rev-vdW-DF2 run on subsurface interstitial Cl under the Rh(111) surface, 1.8 Cl atoms/nm², most stable site 2.15 to 4.3 Å deep (remark: metastable, as a structure with a displaced host atom lies over 1 eV lower) finished: vibrational frequency of Cl in the fixed host (lowest of three modes) = 376 cm⁻¹, vibrational frequency of Cl in the fixed host (middle of three modes) = 379 cm⁻¹, vibrational frequency of Cl in the fixed host (highest of three modes) = 423 cm⁻¹